Computed values

| compound | symmetry | theory | remark | result |
|---|---|---|---|---|
| LaPdAg2 | Cmcm | r2SCAN meta-GGA | - | elastic constant (C11) 116 GPa; elastic constant (C12) 66.2 GPa; elastic constant (C13) 83.5 GPa; elastic constant (C22) 139 GPa; elastic constant (C23) 66.6 GPa; elastic constant (C33) 97.4 GPa |
| V2W3 | P-1 | r2SCAN meta-GGA | - | elastic constant (C45) -4.0 GPa; elastic constant (C46) 16.2 GPa; elastic constant (C56) 1.9 GPa |
| NASICON-type silver zirconium phosphate | - | r2SCAN meta-GGA | - | elastic constant (C11) 194 GPa; elastic constant (C12) 97.3 GPa; elastic constant (C13) 86.1 GPa; elastic constant (C33) 150 GPa; elastic constant (C44) 47.3 GPa; elastic constant (C14) -11.4 GPa |
| La3SbO7 | Cmcm | r2SCAN meta-GGA | - | elastic constant (C44) 89.5 GPa; elastic constant (C55) 68.0 GPa; elastic constant (C66) 69.2 GPa |
| Ba2Zn3Sn | Fmmm | r2SCAN meta-GGA | - | elastic constant (C44) 19.0 GPa; elastic constant (C55) 25.3 GPa; elastic constant (C66) 20.5 GPa |
| V10Ge6N | P-31m | r2SCAN meta-GGA | - | elastic constant (C11) 267 GPa; elastic constant (C12) 63.2 GPa; elastic constant (C13) 38.2 GPa; elastic constant (C33) 274 GPa; elastic constant (C44) 111 GPa; elastic constant (C15) 10.6 GPa |
| C15 LaRu2 | Fd-3m | r2SCAN meta-GGA | elastically unstable | elastic constant (C11) 134 GPa; elastic constant (C12) 145 GPa; elastic constant (C44) 8.2 GPa |
| C16H20CuN14 | P-1 | r2SCAN+rVV10 | - | elastic constant (C45) 0.5 GPa; elastic constant (C46) -0.7 GPa; elastic constant (C56) -2.3 GPa |
| BaSr11Al4O16F4 | P422 | r2SCAN meta-GGA | - | elastic constant (C11) 158 GPa; elastic constant (C12) 63.2 GPa; elastic constant (C13) 65.0 GPa; elastic constant (C33) 205 GPa; elastic constant (C44) 70.5 GPa; elastic constant (C66) 60.2 GPa |
| scandium(III) selenide | P-31c | r2SCAN meta-GGA | - | elastic constant (C11) 103 GPa; elastic constant (C12) 30.5 GPa; elastic constant (C13) 31.7 GPa; elastic constant (C33) 94.7 GPa; elastic constant (C44) 32.5 GPa; elastic constant (C15) 0.0 GPa |
| Nb3Te4S2 | C2/m | r2SCAN+rVV10 | - | elastic constant (C44) 34.1 GPa; elastic constant (C55) 21.8 GPa; elastic constant (C66) 28.8 GPa; elastic constant (C15) 5.5 GPa; elastic constant (C25) 3.9 GPa; elastic constant (C35) 27.7 GPa |
| RbZn13 | Fm-3c | r2SCAN meta-GGA | - | elastic constant (C11) 168 GPa; elastic constant (C12) 28.8 GPa; elastic constant (C44) 55.4 GPa |
| Nd3Tl5 | Cmcm | r2SCAN meta-GGA | - | elastic constant (C44) 20.4 GPa; elastic constant (C55) 26.1 GPa; elastic constant (C66) 26.3 GPa |
| Ti2FeCu | P4/mmm | r2SCAN meta-GGA | - | elastic constant (C11) 207 GPa; elastic constant (C12) 100 GPa; elastic constant (C13) 106 GPa; elastic constant (C33) 200 GPa; elastic constant (C44) 55.7 GPa; elastic constant (C66) 61.3 GPa |
| ScTiSnN | P63mc | r2SCAN meta-GGA | - | elastic constant (C11) 247 GPa; elastic constant (C12) 82.1 GPa; elastic constant (C13) 70.5 GPa; elastic constant (C33) 267 GPa; elastic constant (C44) 88.7 GPa |
| Ni6PdPt | P4/mmm | r2SCAN meta-GGA | - | elastic constant (C11) 284 GPa; elastic constant (C12) 166 GPa; elastic constant (C13) 166 GPa; elastic constant (C33) 285 GPa; elastic constant (C44) 110 GPa; elastic constant (C66) 112 GPa |